| Crystal | System | Method | Remark | Result |
|---|---|---|---|---|
| bare NiSi(010), in the setting Pnma, whose b is the shortest axis | bis(ethylcyclopentadienyl)ruthenium adsorbed on a full inhibitor layer of butanethiol (bound by BuSH → C4H9S* + H*; 4.4 per nm²), less one molecule per cell,, 1.13 nm² cell | optB88-vdW//r2SCAN+rVV10 | not checked against measurements; a better pose may have been missed; the reference layer relaxed to a lower form; the slab has a lower form | E$_{ads}$ of the molecule (negative = bound) -0.85 eV |
| dimerized Ge(100)-(2×1) surface saturated with one H atom per dimer atom | Si2H6 adsorbed, cell footprint 1.28 nm², gas pressure set to 10 Pa | transition-state theory on HSE06-D3(BJ)//r2SCAN+rVV10 | not checked against measurements | log10 of the equilibrium fractional coverage by the intact molecule at 250 °C, ignoring reactions -6.7 |
| amorphous HfO$_{2}$ surface bearing 6.7 OH groups per nm² | full inhibitor layer of (dimethylamino)dimethyl(octyl)silane (bound by SiMe2(nOct)(NMe2) + H* → SiC10H23* + C2H7N), inhibitor coverage 2.5 nm⁻² (molecules), 1.19 nm² cell | HSE06-D3(BJ)//r2SCAN+rVV10 | r2SCAN+rVV10 missed its lab check on layers' densities and losses; one patch of a glass that a learned potential made; sensitive to the site; this layer may not form | mean reaction energy per molecule -1.36 eV |
| bare Cu(111) surface | reaction Hf(NMe2)4 → Hf(NMe2)3* + NMe2* (Hf(NMe2)4 = tetrakis(dimethylamido)hafnium) at a full inhibitor layer of isopropanol (bound by iPrOH → C3H7O* + ½ H2; 3.4 per nm²), less one molecule per cell,, cell footprint 1.48 nm², gas pressure set to 10 Pa | transition-state theory on r2SCAN+rVV10 | not checked against measurements; an unconfirmed saddle; the inhibitors move aside, over an unknown barrier; with estimated vibrations | log10 of the pre-exponential factor for the reaction from the adsorbed state in s⁻¹ at 250 °C 9.9; log10 of the rate constant from the adsorbed state in s⁻¹ at 250 °C -1.5 |
| bare TiN(100) | reaction CCTBA → Co2(CO)6* + C6H10* (CCTBA = dicobalt hexacarbonyl tert-butylacetylene) at a full inhibitor layer of aniline (bound by aniline → C6H6N* + ½ H2; 4.5 per nm²), less one molecule per cell,, 1.78 nm² cell | optB88-vdW//r2SCAN+rVV10 | not checked against measurements; from a constrained structure, not a true saddle; its electronic state is in doubt; the inhibitors move aside, over an unknown barrier | TS energy relative to separated reactants 4.29 eV; activation barrier from the adsorbed state 5.37 eV |
| Mo native oxide, modeled as a-MoO$_{3}$ with 4.1 OH/nm² | dimethylbis(methylcyclopentadienyl)hafnium adsorbed, 1.46 nm² of surface per supercell | transition-state theory on r2SCAN+rVV10 | not checked against measurements; one patch of a glass that a learned potential made | Arrhenius activation energy for molecular desorption (250 °C) 0.88 eV; lg(A/s⁻¹) for desorption of the undissociated molecule, T = 250 °C 17.6; log10 of the first-order rate constant for molecular desorption in s⁻¹ at 150 °C 7.1; log10 of the first-order rate constant for molecular desorption in s⁻¹ at 250 °C 9.1; log10 of the first-order rate constant for molecular desorption in s⁻¹ at 350 °C 10.5; log10 of the first-order rate constant for molecular desorption in s⁻¹ at 450 °C 11.4 |
| amorphous Ta2O5 with 4.7 OH per nm², carrying the product of O-H* + Ru(EtCp)(NC4H4) → O-Ru(EtCp)* + pyrrole | reaction Ru(EtCp)* + H2 → RuH* + EtCpH, 1.27 nm² cell | HSE06-D3(BJ)//r2SCAN+rVV10 | not checked against measurements; a lower path may exist; one patch of a glass that a learned potential made; the slab has a lower form | activation barrier from the adsorbed state 1.43 eV; TS energy relative to separated reactants 1.06 eV |
| amorphous SiO$_{2}$ surface bearing 4.1 OH groups per nm² | bis(ethylcyclopentadienyl)ruthenium adsorbed on a full inhibitor layer of phenol (bound by phenol + OH* → C6H5O* + H2O; 4.1 per nm²), 1.45 nm² of surface per supercell | ωB97M-V//r2SCAN+rVV10 | not checked against measurements; one patch of a glass that a learned potential made; the slab has a lower form | E$_{ads}$ of the molecule (negative = bound) -1.08 eV |
| amorphous WO3 with 4.1 OH per nm² (a model of tungsten's native oxide), carrying the product of O-H* + Mo(MeCp)(CO)2(NO) → O-Mo(CO)2(NO)* + MeCpH | reaction Mo(CO)2(NO)* + H2 → Mo(CO)(NO)(H2)* + CO, cell footprint 1.46 nm², gas pressure set to 10 Pa | transition-state theory on r2SCAN+rVV10 | not checked against measurements; an approximate top, which may be no true saddle; includes a rearrangement of the surface; one patch of a glass that a learned potential made; the precursor's own reaction is doubtful | log10 of the site-normalised net rate (s⁻¹) at 150 °C, parallel reactions not considered -11.0; log10 of the site-normalised net rate (s⁻¹) at 250 °C, parallel reactions not considered -8.0; log10 of the site-normalised net rate (s⁻¹) at 350 °C, parallel reactions not considered -6.1; log10 of the site-normalised net rate (s⁻¹) at 450 °C, parallel reactions not considered -4.6 |
| hydroxylated hexagonal La2O3(0001), with 10.0 OH per nm² | MoF6 adsorbed, 1.20 nm² cell, gas at 10 Pa | transition-state theory on ωB97M-V//r2SCAN+rVV10 | not checked against measurements; includes a surface proton's move; the slab has a lower form; the surface has many forms, and lower ones may exist | log10 of the equilibrium fractional coverage by the intact molecule at 250 °C, ignoring reactions 0.0 |
| Si(100)-(2×1), with one NH2 and one H on each dimer, and every NH2 on the same side of the row | reaction Si-H* + Ru(tmm)(CO)3 → Si-Ru(CO)3(tmm·H)* (Ru(tmm)(CO)3 = tricarbonyl(trimethylenemethane)ruthenium), 1.18 nm² cell | r2SCAN+rVV10 | this method missed its lab check on barriers; from a constrained structure, not a true saddle | activation barrier from the adsorbed state 1.76 eV; TS energy relative to separated reactants 1.27 eV |
| amorphous Al$_{2}$O$_{3}$ surface bearing 7.2 OH groups per nm² | reaction O-H* + InCp → O-In* + CpH (InCp = (cyclopentadienyl)indium) at a full inhibitor layer of aniline (bound by aniline + OH* → C6H6N* + H2O; 4.5 per nm²), 1.11 nm² of surface per supercell | ωB97M-V//r2SCAN+rVV10 | not checked against measurements; one patch of a glass that a learned potential made; the slab has a lower form | TS energy relative to separated reactants 1.53 eV; activation barrier from the adsorbed state 1.94 eV; change in transition-state energy due to the inhibitor (inhibited − uninhibited, most favorable site on each) 1.48 eV; reaction energy with the products still adsorbed, referenced to the separated reactants -0.02 eV; overall energy change of reaction from isolated reactants to isolated products 0.33 eV |
| ZnO(0001) (wurtzite, hydroxylated, bridging OH 5.6/nm²) | reaction Ru(EtCp)2 → Ru(EtCp)* + EtCp* (Ru(EtCp)2 = bis(ethylcyclopentadienyl)ruthenium) at a full inhibitor layer of butanethiol (bound by BuSH + OH* → C4H9S* + H2O; 5.5 per nm²), cell footprint 1.44 nm², gas pressure set to 10 Pa | transition-state theory on optB88-vdW//r2SCAN+rVV10 | not checked against measurements; from a constrained structure, not a true saddle; the polar slab has an unscreened field; with estimated vibrations | log10 of the rate constant from the adsorbed state in s⁻¹ at 250 °C -84.9 |
| disordered RuO$_{2}$ layer on Ru(0001), with 3.8 OH per nm² (a model of ruthenium's native oxide) | reaction Ru(EtCp)2 → C14H17Ru* + H* (by C-H scission, and then H2O leaves to the gas; Ru(EtCp)2 = bis(ethylcyclopentadienyl)ruthenium) at a full inhibitor layer of pyridine (bound by pyridine → pyridine*; 1.9 per nm²), 1.57 nm² of surface per supercell | rev-vdW-DF2//r2SCAN+rVV10 | not checked against measurements; its electronic state is in doubt; one patch of a glass that a learned potential made; the reference layer relaxed to a lower form | TS energy relative to separated reactants 0.27 eV; activation barrier from the adsorbed state 1.22 eV; change in transition-state energy due to the inhibitor (inhibited − uninhibited, most favorable site on each) 0.46 eV; reaction energy with the products still adsorbed, referenced to the separated reactants -0.26 eV; overall energy change of reaction from isolated reactants to isolated products 0.40 eV |
| AlN(0001), with NH2 on three in four of the top Al atoms and NH3 on the rest, carrying the product of Mo(cht)(CO)3 → Mo(cht)(CO)2* + CO | reaction Mo(cht)(CO)2* + H2 → Mo(cht)(CO)2(H2) (which leaves the surface), cell footprint 1.00 nm², gas pressure set to 10 Pa | transition-state theory on optB88-vdW//r2SCAN+rVV10 | not checked against measurements; a higher saddle may lie on the way; an unconfirmed saddle; the polar slab has an unscreened field | Arrhenius activation energy E$_{a}$ with the adsorbed state as initial state, T = 250 °C 0.67 eV; log10 of the rate constant from the adsorbed state in s⁻¹ at 250 °C 5.0; log10 of the probability of reaction per gas-surface collision at 250 °C -7.0 |
| hydroxylated monoclinic ZrO2(-111), with 4.5 bridging OH per nm², carrying the product of O-H* + Ru(EtCp)(dmpd) → O-Ru(EtCp)* + Hdmpd | reaction Ru(EtCp)* + H2 → RuH(EtCp)* + H* (with that H on an atom that held the fragment), 1.33 nm² cell | HSE06-D3(BJ)//r2SCAN+rVV10 | not checked against measurements; the reference surface relaxed to a lower form; the surface rearranged as it relaxed | reaction energy with the products still adsorbed, referenced to the separated reactants -0.99 eV |
| wurtzite CoO(0001) with 5.7 bridging OH per nm² (a model of cobalt's native oxide) | reaction SiMe2(NMe2)2 → SiMe2(NMe2)* + NMe2* (SiMe2(NMe2)2 = bis(dimethylamino)dimethylsilane), 1.40 nm² cell, gas at 10 Pa | transition-state theory on optB88-vdW//r2SCAN+rVV10 | r2SCAN+rVV10 missed its lab check on sticking probabilities; this method nearly closes the oxide's gap | log10 of the reverse rate constant in s⁻¹ at 250 °C 0.0 |
| NH$_{2}$/NH-terminated amorphous Si$_{3}$N$_{4}$ (4.3 NH$_{2}$/nm², 4.3 NH/nm²) | reaction NH2* + HexSH → C6H13S* + NH3 (HexSH = hexanethiol), cell footprint 1.16 nm², gas pressure set to 10 Pa | transition-state theory on ωB97M-V//r2SCAN+rVV10 | not checked against measurements; its edge-sharing tetrahedra may be unusually reactive; one patch of a glass that a learned potential made; the slab has a lower form | Arrhenius desorption energy E$_{des}$ of the gaseous product, T = 250 °C 0.43 eV; 250 °C desorption rate constant of the gaseous product, as log10(k/s⁻¹) 10.7 |
| bare Ir(111) | inhibitor layer of butanethiol (bound by BuSH → C4H9S* + ½ H2), 1.59 nm² cell | RPBE//r2SCAN+rVV10 | r2SCAN+rVV10 missed its lab check on layers' densities and losses | ΔE per molecule added, θ = 0 → 0.6 nm⁻² -0.77 eV |
| bare Ru(0001) surface | reaction AlHMe2 → AlCH3* + H* + CH3* (in which further bonds part too; AlHMe2 = hydridodimethylaluminium), 1.01 nm² of surface per supercell | RPBE//r2SCAN+rVV10 | not checked against measurements | E(adsorbed products) − E(separated reactants), with the surface annealed -2.26 eV |
| bare Pt(111) surface | reaction [C4H9S]* + MoCl5 → Cl* + [C4H9S]MoCl4 at a full inhibitor layer of butanethiol (bound by BuSH → C4H9S* + ½ H2; 5.4 per nm²), cell footprint 1.67 nm², gas pressure set to 10 Pa | transition-state theory on rev-vdW-DF2//r2SCAN+rVV10 | not checked against measurements; a lower path may exist; each molecule is taken to wait as the bound ion; from a constrained structure, not a true saddle; its electronic state is in doubt; the adsorbed precursor is ionized, so this holds only at about one per cell; the separated products may be too high; the top may be a constrained point on the way into the layer; with estimated vibrations | log10 of the site-normalised net rate (s⁻¹) at 250 °C, parallel reactions not considered -14.1; log10 of the site-normalised net rate (s⁻¹) at 400 °C, parallel reactions not considered -11.2; log10 of the site-normalised net rate (s⁻¹) at 550 °C, parallel reactions not considered -9.4 |
| bare cubic TaN(100), distorted | reaction MoCl5 → MoCl4* + Cl* at a full inhibitor layer of butylphosphonic acid (bound by BuPO3H2 → PC4H10O3* + ½ H2; 5.2 per nm²), less one molecule per cell,, 1.54 nm² cell, gas at 10 Pa | transition-state theory on r2SCAN+rVV10 | not checked against measurements; each molecule is taken to wait as the bound ion; from a constrained structure, not a true saddle; the ideal slab's distortion is peculiar to this cell; the reference layer relaxed to a lower form; the top may be a constrained point on the way into the layer; with estimated vibrations | log10 of the reverse rate constant in s⁻¹ at 400 °C 4.9 |
| Si$_{0.5}$Ge$_{0.5}$(100)-(2×1):H (1 H per dimer atom) | reaction Si-H* + Ru(dmbd)(CO)3 → Si-Ru(CO)3(dmbd·H)* (Ru(dmbd)(CO)3 = tricarbonyl(2,3-dimethylbutadiene)ruthenium), cell footprint 1.22 nm², gas pressure set to 10 Pa | transition-state theory on r2SCAN+rVV10 | this method missed its lab check on sticking probabilities; one random arrangement of the alloy; the saddle may be that of another motion; with estimated vibrations | log10 of the pre-exponential factor for the reaction from the adsorbed state in s⁻¹ at 250 °C 12.4; log10 of the rate constant from the adsorbed state in s⁻¹ at 250 °C -1.0 |
| Mo(110) surface covered by half a monolayer of oxygen on triply coordinated sites in a (2×1) pattern | tetrakis(dimethylamido)hafnium adsorbed on a full inhibitor layer of (dimethylamino)trimethylsilane (bound by SiMe3(NMe2) → SiC3H9* + C2H6N*; 1.1 per nm²), cell footprint 1.82 nm², gas pressure set to 10 Pa | transition-state theory on optB88-vdW//r2SCAN+rVV10 | not checked against measurements; it binds more strongly between the inhibitors; rates may be too high at low temperature; with estimated vibrations | log10 of the equilibrium fractional coverage by the intact molecule at 250 °C, ignoring reactions -6.0 |
| amorphous TiO$_{2}$ carrying chemisorbed O-MoO$_{2}$(acac)* (from MoO$_{2}$(acac)2 + O-H*, Hacac eliminated), 4.1 OH per nm² | reaction MoO2(acac)* + H2 → (MoO2(acac)·H2)* (with its H-H bond parted), cell footprint 1.46 nm², gas pressure set to 10 Pa | transition-state theory on r2SCAN+rVV10 | not checked against measurements; a structure isn't fully relaxed; one patch of a glass that a learned potential made; the precursor's own reaction is doubtful; with estimated vibrations | log10 of the site-normalised net rate (s⁻¹) at 150 °C, parallel reactions not considered -19.8; log10 of the site-normalised net rate (s⁻¹) at 250 °C, parallel reactions not considered -15.4; log10 of the site-normalised net rate (s⁻¹) at 350 °C, parallel reactions not considered -12.4; log10 of the site-normalised net rate (s⁻¹) at 450 °C, parallel reactions not considered -10.3 |
| bare Co(0001) surface | reaction CoCp2 → Co(C5H5)* + C5H5* (CoCp2 = bis(cyclopentadienyl)cobalt) at a full inhibitor layer of acetic acid (bound by AcOH → C2H3O2* + ½ H2; 6.8 per nm²), 1.47 nm² of surface per supercell | r2SCAN+rVV10 | not checked against measurements; a structure isn't fully relaxed; a surface atom is drawn up, over an unknown barrier; from a constrained structure, not a true saddle | TS energy relative to separated reactants 3.66 eV; activation barrier from the adsorbed state 4.01 eV; change in transition-state energy due to the inhibitor (inhibited − uninhibited, most favorable site on each) 4.84 eV |
| bare Mo(110) versus α-cristobalite SiO2(101) with 4.9 NH2 per nm² | initial uptake of MoOCl4 with no inhibitor, precursor at 10 Pa | transition-state theory on rev-vdW-DF2//r2SCAN+rVV10 (no better than guessing on published processes) | this method missed its lab check on sticking probabilities; first steps on ideal surfaces, not a film's selectivity; the slab has a lower form; this approach missed its lab check on selectivity; uptake on Mo(110) may be too high | log10 of the uptake rate on Mo(110) over that on aminated cristobalite (250 °C) 2.6; log10 of the uptake rate on Mo(110) over that on aminated cristobalite (400 °C) 3.2; log10 of the uptake rate on Mo(110) over that on aminated cristobalite (550 °C) 3.6 |
| bare W(110) surface | reaction HfCl4 → HfCl3* + Cl* at a full inhibitor layer of (dimethylamino)dimethyl(3,3,3-trifluoropropyl)silane (bound by SiMe2(C2H4CF3)(NMe2) → SiC6H13NF3* + CH3*; 1.3 per nm²), less one molecule per cell,, cell footprint 1.48 nm², gas pressure set to 10 Pa | transition-state theory on optB88-vdW//r2SCAN+rVV10 | not checked against measurements; the product can fall back, so it assumes a further step that takes 1 s; with estimated vibrations | log10 of the site-normalised net rate (s⁻¹) at 150 °C, parallel reactions not considered 0.5; log10 of the site-normalised net rate (s⁻¹) at 250 °C, parallel reactions not considered 0.5; log10 of the site-normalised net rate (s⁻¹) at 350 °C, parallel reactions not considered 0.5 |
| bare Rh(111) surface | reaction C4H9S* → C4H8 + SH* at a full inhibitor layer of butanethiol (bound by BuSH → C4H9S* + ½ H2; 7.0 per nm²), 0.99 nm² of surface per supercell | RPBE//r2SCAN+rVV10 | r2SCAN+rVV10 missed its lab check on layers' densities and losses; a higher saddle may lie on the way; a lower path may exist; its electronic state is in doubt; r2SCAN+rVV10's magnetism here may be an artefact | activation energy barrier 2.33 eV |